a-InGaO (In:Ga = 2:1), O atom (bonded to 4 In; 3.05 Å from the defect) at interstitial H (charge -1; as a hydroxyl; nearest metals Ga at 2.4 Å, In at 2.7 Å, In at 2.8 Å, In at 2.8 Å and In at 3.2 Å) by r2SCAN meta-GGA (remark: such values missed their lab check; a learned potential made the glass; it may ionize in a larger cell; metals trap two of the electrons, and in HSE06 such forms are almost never as stable as charge +1) → ¹⁷O C_Q 2.91 MHz, η (EFG) 0.60
a-InZnO (In:Zn = 1:3), O atom (bonded to 1 In and 3 Zn at 1.95 to 2.11 Å), defect-free, melt-quenched sample 4 by r2SCAN meta-GGA (remark: such values missed their lab check; a learned potential made the glass) → ¹⁷O C_Q -1.75 MHz, η (EFG) 0.56
gas-phase EI fragmentation ReO2 + e⁻ → [ReO]⁺ + O + 2e⁻ by B2GP-PLYP-D3(BJ)//ωB97X-D3(BJ) (remark: not checked against measurements; a ground state's spin is unsure) → thermochemical onset at 0 K 15.66 eV
ligand exchange reaction [SnCl2(OH)4]²⁻ + Cl⁻ + H⁺ → [SnCl3(OH)3]²⁻ + H2O in water by ωB97M-V/C-PCM//B3LYP-D4 with no outer waters and a literature proton hydration energy (remark: not checked against measurements, and ωB97M-V/SMD's mean absolute error on binding constants is 8.1 log units) → log10 equilibrium constant (25 °C) 8.3
non-crystalline InGaZnO4, Ga atom (neighbours O at 1.80, 1.87, 1.87 and 1.89 Å; nearest metal Ga at 3.12 Å; 3.16 Å from the defect) at interstitial H (charge 0; as H on metal; nearest metals Zn at 1.9 Å, In at 2.7 Å, Ga at 2.9 Å, Ga at 3.2 Å and In at 3.2 Å) by r2SCAN meta-GGA (remark: a learned potential made the glass; the structure isn't a minimum in HSE06; this method's Ga and In couplings were 30 to 70% too small in two measured radicals; the isotropic part lacks core polarization; this form is never the stable one in HSE06) → isotropic component of the ⁶⁹Ga hyperfine coupling tensor -19.5 MHz, ⁶⁹Ga hyperfine tensor eigenvalue closest to zero -18.2 MHz, intermediate-magnitude principal value of the ⁶⁹Ga hyperfine tensor -19.8 MHz, principal value of A(⁶⁹Ga) with the largest magnitude -20.5 MHz
NiCp2 adsorbed on bare Mo(110), molecular adsorption, coverage 0.89 nm⁻² by rev-vdW-DF2 (remark: the same calculation in r2SCAN+rVV10 missed its lab check; partly dissociated, with a bond stretched by over 18%; at best metastable, as a reacted form is lower in r2SCAN+rVV10) → Ead (negative values indicate attraction to the surface) -3.91 eV
β-Ga2O3, S incorporated on the O sublattice paired with the H interstitial (S_{O}–H_{i}), charge +1, at a 3-fold site of O, C1 symmetry, local vibrational mode: the 2nd highest of 2, a bend or wag of H across its bond to O by r2SCAN meta-GGA (remark: the structure may be metastable in r2SCAN) → harmonic wavenumber 1001 1/cm, harmonic frequency ω with an O atom 0.98 Å away from the defect's H labeled as ¹⁸O instead of ¹⁶O 998 1/cm
pristine TiN(100), reaction [C4H9S]* + SiH2I2 → I* + [C4H9S]SiH2I at a full inhibitor layer of butanethiol (bound by BuSH → C4H9S* + ½ H2; 5.6 per nm²), lateral cell area: 1.78 nm² by r2SCAN+rVV10 (remark: an unconfirmed saddle; other bonds change too; the reference layer relaxed to a lower form) → r‡(Si–S) for the reacting atoms 2.79 Å, r‡(I–Ti) for the reacting atoms 4.13 Å, r‡(Si–I) for the reacting atoms 2.46 Å, r‡(S–Ti) for the reacting atoms 2.50 Å